Computed values

3L-WS₂ with AbA/CaC/AbA stacking order, registry given bottom first, anions in caps
functional: rev-vdW-DF2
remark: not checked against measurements
valence band maximum with respect to the top-surface vacuum level: -5.464 eV
conduction band minimum relative to the top vacuum level: -4.245 eV

few-layer WSe₂ (7 layers, AbA BcB CaC AbA BcB CaC AbA stacking order), registry given bottom first, anions in caps
functional: r²SCAN+rVV10
remark: not checked against measurements
E_VBM(Γ) − E_vac (top side): -5.140 eV
layer 1 character of the valence-band maximum (bottom layer = 1): 0.00 %
layer 2 character of the valence-band maximum (bottom layer = 1): 0.00 %
layer 3 character of the valence-band maximum (bottom layer = 1): 2 %
layer 4 character of the valence-band maximum (bottom layer = 1): 9 %
layer 5 character of the valence-band maximum (bottom layer = 1): 30 %

4-layer stack of BN in Ab Ca Ac Ca stacking, registry given bottom first, anions in caps
functional: HSE06 on r²SCAN+rVV10 geometries
remark: not checked against measurements
valence band maximum with respect to the top-side vacuum level, at 0.93 of the Γ→K distance: -6.622 eV
layer 1 character of the valence-band maximum (bottom layer = 1): 2 %
layer 2 character of the valence-band maximum (bottom layer = 1): 23 %
layer 3 character of the valence-band maximum (bottom layer = 1): 43 %
layer 4 character of the valence-band maximum (bottom layer = 1): 32 %
vacuum-aligned CBM at M (top-side vacuum reference): -0.989 eV

5-layer stack of MoS2 in AbA BcB CbC BaB AcA stacking, registry given bottom first, anions in caps
functional: HSE06 on r²SCAN+rVV10 geometries
remark: not checked against measurements
E_VBM(Γ) − E_vac (top side): -5.835 eV
layer 1 character of the valence-band maximum (bottom layer = 1): 2 %
layer 2 character of the valence-band maximum (bottom layer = 1): 12 %
layer 3 character of the valence-band maximum (bottom layer = 1): 31 %
layer 4 character of the valence-band maximum (bottom layer = 1): 41 %
layer 5 character of the valence-band maximum (bottom layer = 1): 14 %